{"compound": "Pt3 S1 Se3 Te2", "space_group": "No. 8", "system": "+2% biaxial strain in the (001) plane", "method": "HISS", "electronic DOS in a window of about ±0.2 eV centered on the Fermi energy [states/eV per atom]": 0.184}